hydrogen interstitial (H_i) in a-In-W-Zn-O with In:W:Zn = 3:1:2 (155-atom supercell, sample 2, E_F at the CBM, referenced to ½H2) was studied in HISS (remark: a learned potential made the glass; the activation energy is too high, to judge by measurements on In-Ga-Zn oxides), where its sum of the lowest formation energy and the long-range migration barrier, charge +1 equals 0.88 eV.
interstitial H in amorphous Sn-Zn oxide (Sn:Zn = 1:1) (mean over samples, Fermi level at the conduction band minimum, against ½H2) was studied in DFT-HSE06 (remark: a learned potential made the glass; the activation energy is too high, to judge by measurements on In-Ga-Zn oxides), where its sum of the lowest formation energy and the long-range migration barrier, charge +1 equals 0.02 eV.